DFT results

We ran transition-state theory on rev-vdW-DF2//r2SCAN+rVV10 on the reaction Ru(tmm)(CO)3 → Ru(tmm)(CO)2* + CO* (Ru(tmm)(CO)3 = tricarbonyl(trimethylenemethane)ruthenium) at a full inhibitor layer of trichloro(propyl)silane (bound by Si(nPr)Cl3 → SiC3H7Cl2* + Cl*; 1.7 per nm²), less one molecule per cell, on bare TiN(100) surface (supercell area 1.78 nm², p_gas = 10 Pa) (remark: not checked against measurements; from a constrained structure, not a true saddle; its electronic state is in doubt; with estimated vibrations) and found that its activation energy for reaction out of the adsorbed state from the Arrhenius equation at 250 °C is 0.98 eV, its log k (base 10, k in s⁻¹) for the surface reaction from the adsorbed state at 250 °C is 3.7, its log10 of the reverse rate constant in s⁻¹ at 250 °C is 5.6 and its log10 of forward reaction events per site per second at 250 °C, disregarding the reverse reaction is -1.8. We ran transition-state theory on HSE06-D3(BJ)//r2SCAN+rVV10 on the reaction O-H* + MoCl5 → O-MoCl4* + HCl at a full inhibitor layer of (tert-butyl)(dimethylamino)dimethylsilane (bound by SiMe2(tBu)(NMe2) + H* → SiC6H15* + C2H7N; 2.1 per nm²) on amorphous SiO2 surface bearing 4.1 OH groups per nm² (supercell area 1.45 nm², p_gas = 10 Pa) (remark: not checked against measurements; one patch of a glass that a learned potential made; the slab has a lower form; with estimated vibrations) and found that its activation energy for reaction out of the adsorbed state from the Arrhenius equation at 400 °C is 1.33 eV, its log k (base 10, k in s⁻¹) for the surface reaction from the adsorbed state at 400 °C is 1.4, its log10 of the reverse rate constant in s⁻¹ at 400 °C is 8.2 and its log10 of the reactive sticking probability at 400 °C is -9.8. We ran transition-state theory on rev-vdW-DF2//r2SCAN+rVV10 on the reaction N-H* + Ru(EtCp)(NC4H4) → N-Ru(EtCp)* + pyrrole (Ru(EtCp)(NC4H4) = (ethylcyclopentadienyl)(pyrrolyl)ruthenium) at a full inhibitor layer of acetic acid (bound by AcOH + NH2* → C2H3O2* + NH3; 4.3 per nm²), less one molecule per cell, on a-Si3N4 with 4.3 NH2/nm² and 4.3 NH/nm² (supercell area 1.16 nm², p_gas = 10 Pa) (remark: not checked against measurements; its edge-sharing tetrahedra may be unusually reactive; one patch of a glass that a learned potential made; the slab has a lower form; with estimated vibrations) and found that its activation energy for reaction out of the adsorbed state from the Arrhenius equation at 250 °C is 2.01 eV, its log k (base 10, k in s⁻¹) for the surface reaction from the adsorbed state at 250 °C is -7.2, its log10 of the reverse rate constant in s⁻¹ at 250 °C is 13.0, its Arrhenius activation energy for desorption of the gaseous product at 250 °C is 0.85 eV, its log10 k in s⁻¹ for the product desorption step at 250 °C is 10.5 and its log10 of the reactive sticking probability at 250 °C is -20.0. When the reaction [C2H3O2]* + HfCl4 → Cl* + [C2H3O2]HfCl3* at a full inhibitor layer of acetic acid (bound by AcOH + OH* → C2H3O2* + H2O; 6.7 per nm²), less one molecule per cell, on amorphous HfO2 surface bearing 6.7 OH groups per nm² (supercell area 1.19 nm², p_gas = 10 Pa) is calculated with transition-state theory on r2SCAN+rVV10 (remark: not checked against measurements; an unconfirmed saddle; one patch of a glass that a learned potential made; with estimated vibrations), the activation energy for reaction out of the adsorbed state from the Arrhenius equation at 250 °C is 1.44 eV, the log10 of the frequency factor for reaction of the adsorbed molecule in s⁻¹ at 250 °C is 13.1, the log k (base 10, k in s⁻¹) for the surface reaction from the adsorbed state at 250 °C is -0.8 and the log10 of forward reaction events per site per second at 250 °C, disregarding the reverse reaction is -0.8. When the reaction MoCl5 → MoCl4* + Cl* at a full inhibitor layer of (dimethylamino)trimethylsilane (bound by SiMe3(NMe2) → SiC5H14N* + ½ H2; 1.9 per nm²) on bare Ru(0001) (1.57 nm² cell, gas at 10 Pa) is calculated with transition-state theory on optB88-vdW//r2SCAN+rVV10 (remark: not checked against measurements; the inhibitors move aside, over an unknown barrier; with estimated vibrations), the activation energy for reaction out of the adsorbed state from the Arrhenius equation at 400 °C is 0.17 eV, the log k (base 10, k in s⁻¹) for the surface reaction from the adsorbed state at 400 °C is 12.0, the log10 of the reverse rate constant in s⁻¹ at 400 °C is 10.1 and the log10 of forward reaction events per site per second at 400 °C, disregarding the reverse reaction is 4.1. We ran transition-state theory on rev-vdW-DF2//r2SCAN+rVV10 on the reaction O-H* + Mo(NMe2)4 → O-Mo(NMe2)3* + HNMe2 (Mo(NMe2)4 = tetrakis(dimethylamido)molybdenum) on amorphous Al2O3 surface bearing 7.2 OH groups per nm² (supercell area 1.11 nm², p_gas = 10 Pa) (remark: this method missed its lab check on sticking probabilities; a lower path may exist; a lower, reacted state exists; a structure isn't fully relaxed; one patch of a glass that a learned potential made; the slab has a lower form) and found that its activation energy for reaction out of the adsorbed state from the Arrhenius equation at 250 °C is 0.08 eV, its log k (base 10, k in s⁻¹) for the surface reaction from the adsorbed state at 250 °C is 11.9, its log10 of the reverse rate constant in s⁻¹ at 250 °C is 12.5 and its log10 of the reactive sticking probability at 250 °C is -0.6. We ran transition-state theory on rev-vdW-DF2//r2SCAN+rVV10 on the reaction Mo(PhEt)2 → C16H19Mo* + H* (by C-H scission; Mo(PhEt)2 = bis(ethylbenzene)molybdenum) at a full inhibitor layer of acetylacetone (enol) (bound by Hacac → C5H7O2* + ½ H2; 2.7 per nm²) on W(110) (clean surface) (supercell area 1.48 nm², p_gas = 10 Pa) (remark: not checked against measurements; an unconfirmed saddle; with estimated vibrations) and found that its activation energy for reaction out of the adsorbed state from the Arrhenius equation at 250 °C is 1.50 eV, its log k (base 10, k in s⁻¹) for the surface reaction from the adsorbed state at 250 °C is -2.8, its log10 of the reverse rate constant in s⁻¹ at 250 °C is 10.0 and its log10 of the reactive sticking probability at 250 °C is -16.1. When the reaction O-H* + Ru(EtCp)2 → O-Ru(EtCp)* + EtCpH (Ru(EtCp)2 = bis(ethylcyclopentadienyl)ruthenium) on hydroxylated monoclinic ZrO2(-111), with 4.5 bridging OH per nm² (1.33 nm² cell, gas at 10 Pa) is calculated with transition-state theory on rev-vdW-DF2//r2SCAN+rVV10 (remark: this method missed its lab check on sticking probabilities), the activation energy for reaction out of the adsorbed state from the Arrhenius equation at 250 °C is 1.69 eV, the log k (base 10, k in s⁻¹) for the surface reaction from the adsorbed state at 250 °C is -4.3, the log10 of the reverse rate constant in s⁻¹ at 250 °C is 8.9 and the log10 of the reactive sticking probability at 250 °C is -14.8.